DFT results

HSE06 predicts that a Zr5NbC5(100) slab in C2/m, no. 12 (4.9 Å thick film) (remark: doubtful: it includes the strain energy of another functional's geometry) has a surface energy of 3.9 J/m².